With rev-vdW-DF2, we obtain for H2O* → OH* + H* on Ir(211) precovered with 1.8 CH2CHCH2/nm² (surface cell area 1.09 nm²) (remark: not checked against measurements) a ΔE_rxn (species adsorbed separately) of -0.74 eV.